We ran SCAN0 on HgTl2PbBr4 (C2/m) ((010) in-plane biaxial strain of -0.75%) and found that its calculated direct gap Eg,dir is 3.780 eV.
When RbPSe3 (Immm) is calculated with LDA, the calculated direct gap Eg,dir is 0.590 eV.
We ran HISS on Mg3ZnSe3Te (Pm) and found that its calculated direct gap Eg,dir is 3.267 eV and its direction-averaged hole mass mh (harmonic mean) is 0.412 m₀.
When Ag2TaNb5O16 (P1) is calculated with LDA, the calculated direct gap Eg,dir is 1.840 eV.
We ran GW (G₀W₀@r2SCAN) on LaAlTe2 (Pm) and found that its calculated direct gap Eg,dir is 0.888 eV.
When Sr2CdO3 (Immm) is calculated with LDA, the calculated direct gap Eg,dir is 2.049 eV.
We ran LDA on CaCl4 (P-1) (keeping the SrCl4 lattice) and found that its calculated direct gap Eg,dir is 2.526 eV.
We ran DSH on BeZn2Se3 (Imm2) and found that its calculated direct gap Eg,dir is 3.637 eV.
When Cu6SnWSe4S4 (Imm2) ((010) in-plane biaxial strain of +2.4%) is calculated with DD-RSH-CAM, the calculated direct gap Eg,dir is 1.760 eV.
We ran HSE06 on magnesium selenide (P4_2/mnm) (+1.6% (100) biaxial strain, out-of-plane dimension fixed) and found that its calculated direct gap Eg,dir is 3.478 eV. In experiments on unstrained MgSe (zinc blende, F-43m), the band gap is 4.05 eV (300 K).
When ZrSnSSe3 (Cm) is calculated with GW (G₀W₀@r2SCAN), the calculated direct gap Eg,dir is 1.829 eV.
We ran r2SCAN on Rb3Al2GaBi3H3 (R3) (+1% uniaxial deformation along [1-100]) and found that its calculated direct gap Eg,dir is 0.566 eV.